Computed values

When Ba2CuHgO4 (Hg-1201) [P4/mmm] is calculated with r2SCAN, the elastic constant (C11) is 143 GPa, the elastic constant (C12) is 55.9 GPa, the elastic constant (C13) is 38.9 GPa, the elastic constant (C33) is 108 GPa, the elastic constant (C44) is 11.0 GPa and the elastic constant (C66) is 46.6 GPa.